First-principles data

According to r2SCAN, OSrTeZn [R3m] has a density of 5.25 g/cm³ and a cohesive energy of 3.93 eV/atom. According to r²SCAN, averaged at 300 K, CuS2Sc [P3m1] has a mean hole mass of 0.81 mₑ. According to r²SCAN+rVV10, ordered K0.5Na0.5TlTe2 [I422] has a net magnetic moment of 0.00 μB/atom. At the PBE0 level, AsBiCsF7 [P1] shows a formation energy of -2.47 eV/atom. At the LDA level, Mg2S4Zr [Cmmm] shows a volume of 19.3 Å³/atom. According to r2SCAN, YZnGa [P-3m1] has a net magnetic moment of 0.00 μB/atom. According to r2SCAN, Cd2Cs2O12W3 [R3] has a formation energy of -2.08 eV/atom. At the r2SCAN level, CdGe2O6Sr [R3] shows a density of 6.10 g/cm³, an energy above competing phases of 86 meV/atom and a cohesive energy of 4.76 eV/atom. According to r2SCAN, F7PSr [P4/nmm] has a net magnetic moment of 0.00 μB/atom. At the r2SCAN level, CNO2Ti4 [R-3m] shows a volume of 9.8 Å³/atom. At the r2SCAN level, Sc2Zr2MoTc7 [Cm] shows a net magnetic moment of 0.00 μB/atom. According to rev-vdW-DF2, Ga2MgTe4 [I-4] has a formation energy of -0.46 eV/atom. At the r²SCAN+rVV10, for the best-conducting or the mean polarisation level, platinum cobaltate [R-3m] shows an energy of the lowest plasmon for the best-conducting or the mean polarisation of 5.30 eV. At the HSE06 level, BrFISr [C2/m] shows a calculated least direct gap of 2.86 eV. According to Boltzmann equation in r²SCAN, Ba2Pt3O8 [R-3m] has a share of the lattice thermal conductivity that is tunnelling between modes at 300 K by the Boltzmann equation in r2SCAN of 2 % and a mean lattice thermal conductivity at 300 K by the Boltzmann equation in r2SCAN of 12.17 W/(m K). According to r²SCAN+rVV10, ZrCl3 [C2/m] has a density of 3.22 g/cm³, an energy above competing phases of 3 meV/atom and a cohesive energy of 4.59 eV/atom. In experiments on ZrCl3 (hexagonal), the density is 3 g/cm³.